- Al₉Hf₂Li (P4/mmm, #123): DFT (r2SCAN) plasma frequency ωp 5.36 eV, rms electron group velocity at EF 6.88 ×10⁵ m/s, ρ·λ 12.9 ×10⁻¹⁶ Ω m², ωp,min 5.04 eV, maximum plasma energy ħω_p 5.51 eV, best-axis ρλ 12.2 ×10⁻¹⁶ Ω m²
- ZnZr₂ScN (P4/mmm, #123): DFT (r2SCAN) plasma frequency ωp 3.82 eV, rms electron group velocity at EF 4.67 ×10⁵ m/s, ρ·λ 16.1 ×10⁻¹⁶ Ω m², ωp,min 3.80 eV, maximum plasma energy ħω_p 3.84 eV, best-axis ρλ 15.3 ×10⁻¹⁶ Ω m²